MeOH adsorbed on bare rutile SnO2(110), coverage 0.78 per nm², intact by r2SCAN+rVV10 (remark: depends on the slab's thickness) => electronic adsorption energy ΔE_ads, exothermic negative -1.91 eV
Zn-Si co-doped h-BN-like GaN (16.7% Zn, 16.7% Si of cation sites), constrained to be planar, fully relaxed Ga32Zn8Si8N48 supercell, one special quasi-random structure by DFT-LDA (remark: not checked against measurements) => unit-cell dimension a 3.254 Å, c-axis lattice constant 4.598 Å
amorphous multicomponent oxide with In, Ga and Zn cations in a mole ratio of 1:3:6, Ga atom (bonded to 4 O; 2.73 Å from the defect) (the higher in coupling of 2 such) at an O vacancy holding two H (charge +2; as one H on metal and a hydroxyl; the missing O was bonded to 1 Ga and 3 Zn; nearest metals Ga at 1.7 Å, Zn at 2.0 Å, Zn at 2.1 Å, Zn at 2.4 Å and Ga at 3.3 Å) by HSE06 on r2SCAN geometries (remark: such values missed their lab check; a learned potential made the glass; includes a lasting rearrangement of the glass) => ⁷¹Ga quadrupole coupling C_Q (eQV_zz/h) 13.5 MHz
amorphous Ta2O5 with 4.7×10¹⁴ OH/cm², reaction [C2H3O2]H* + Ru(EtCp)2 → [C2H3O2]Ru(EtCp)* + EtCpH (Ru(EtCp)2 = bis(ethylcyclopentadienyl)ruthenium) at a full inhibitor layer of acetic acid (bound by AcOH + OH* → C2H3O2* + H2O; 3.9 per nm²), 1.27 nm² surface unit cell, gas-phase pressure of 10 Pa by transition-state theory on ωB97M-V//r2SCAN+rVV10 (remark: not checked against measurements; one patch of a glass that a learned potential made; the reference layer relaxed to a lower form; the slab has a lower form; with estimated vibrations) => log₁₀ of the net reaction rate per surface site (s⁻¹) at 150 °C, side reactions ignored -11.6, log₁₀ of the net reaction rate per surface site (s⁻¹) at 250 °C, side reactions ignored -9.5, log₁₀ of the net reaction rate per surface site (s⁻¹) at 350 °C, side reactions ignored -8.0
amorphous multicomponent oxide with In, Ga and Zn cations in a mole ratio of 3:2:1, In atom (bonded to 6 O at 2.06 to 2.27 Å), undefected host, quenched structure no. 2 by HSE06 on r2SCAN geometries (remark: such values missed their lab check, which had only other elements; a learned potential made the glass; the sign means little, as η is near 1) => ¹¹⁵In nuclear quadrupole coupling constant (C_Q) -249 MHz
bare copper(111) versus amorphous SiO2, OH coverage 4.1 nm⁻², initial uptake of isopropoxodimethylaluminium after the inhibitor bis(dimethylamino)dimethylsilane (100 Pa; a full layer wherever it stays), p_precursor = 10 Pa by transition-state theory on rev-vdW-DF2//r2SCAN+rVV10 (no better than guessing on published processes) (remark: this method missed its lab check on sticking probabilities; first steps on ideal surfaces, not a film's selectivity; one patch of a glass that a learned potential made; the reference surface relaxed to a lower form; the slab has a lower form; this approach missed its lab check on selectivity; uptake on Cu(111) may be too high; uptake on SiO2 is rough) => log10[uptake rate on Cu(111) / uptake rate on SiO2] at 150 °C 2.0
Zr + Rh system (two neutral atoms in free space), state: lowest found, energy reference: free atoms by scalar-relativistic MP2 (remark: not checked against measurements; less sure, as one determinant describes the pair poorly; far from CCSD(T), as second order isn't enough) => interatomic potential energy U(r) at r = 2 Å -6.982 eV
diamond-cubic germanium, Au_i defect, at the lowest point of the migration energy curve by hybrid DFT (HSE06) (remark: the same calculation in r2SCAN missed its lab check) => relaxation volume in charge state +1 with the Fermi level at the valence band maximum 23.0 Å3, Ω_rel for q = +1 with E_F at the conduction-band minimum 31.1 Å3